Crystal, Symmetry, System, Method, "Unscreened plasma frequency (r2SCAN, spin-orbit corrected where applicable) [eV]"
Hf4N3, R-3m, spin-orbit: if heavy, "the bands' velocities (r²SCAN, with PBEsol's spin-orbit correction)", 4.18
La4GeTe3, Cmmm, -, "the bands' velocities (r²SCAN, with PBEsol's spin-orbit correction)", 3.07
AuGeTe, Pmn2_1, -, "the bands' velocities (r²SCAN, with PBEsol's spin-orbit correction)", 3.52
Zr2Be2Hg, P4/mbm, -, "the bands' velocities (r²SCAN, with PBEsol's spin-orbit correction)", 1.83
Ba2Ta5O9, P4/mmm, -, "the bands' velocities (r²SCAN, with PBEsol's spin-orbit correction)", 3.12
Sr2PtIn3, Cm, spin-orbit: if heavy, "the bands' velocities (r²SCAN, with PBEsol's spin-orbit correction)", 3.16
Cu4Au5, I4/mmm, -, "the bands' velocities (r²SCAN, with PBEsol's spin-orbit correction)", 6.58
ScZr2Sb, Cmcm, -, "the bands' velocities (r²SCAN, with PBEsol's spin-orbit correction)", 2.62
Hf5Ge3, P63/mcm, -, "the bands' velocities (r²SCAN, with PBEsol's spin-orbit correction)", 2.94
AlHf3N2, P6_3/mmc, -, "the bands' velocities (r²SCAN, with PBEsol's spin-orbit correction)", 2.76
Zr6PtBi2, P-62m, -, "the bands' velocities (r²SCAN, with PBEsol's spin-orbit correction)", 3.13
Ta4Nb4Re, C2/m, spin-orbit: if heavy, "the bands' velocities (r²SCAN, with PBEsol's spin-orbit correction)", 4.63
Ta2NbC3, Immm, -, "the bands' velocities (r²SCAN, with PBEsol's spin-orbit correction)", 7.45
Sc6Sb5Te, P4/mmm, spin-orbit: if heavy, "the bands' velocities (r²SCAN, with PBEsol's spin-orbit correction)", 2.82
Ta2MoSeS5, Cm, -, "the bands' velocities (r²SCAN, with PBEsol's spin-orbit correction)", 2.61
TiNiIr2, P4/mmm, -, "the bands' velocities (r²SCAN, with PBEsol's spin-orbit correction)", 4.96
ThNiSi2, Cmcm, -, "the bands' velocities (r²SCAN, with PBEsol's spin-orbit correction)", 3.59
HfTa3Ga2, P-6m2, spin-orbit: if heavy, "the bands' velocities (r²SCAN, with PBEsol's spin-orbit correction)", 3.48
white tin (Sn), -, -, "the bands' velocities (r²SCAN, with PBEsol's spin-orbit correction)", 8.88
PbZr2O2, I4/mmm, -, "the bands' velocities (r²SCAN, with PBEsol's spin-orbit correction)", 3.85
Ni5SnAs2, Immm, -, "the bands' velocities (r²SCAN, with PBEsol's spin-orbit correction)", 4.07
ScHf, P-6m2, -, "the bands' velocities (r²SCAN, with PBEsol's spin-orbit correction)", 3.62
Zr2SbO2, I4/mmm, -, "the bands' velocities (r²SCAN, with PBEsol's spin-orbit correction)", 2.89
SrHgAl, Imm2, -, "the bands' velocities (r²SCAN, with PBEsol's spin-orbit correction)", 3.41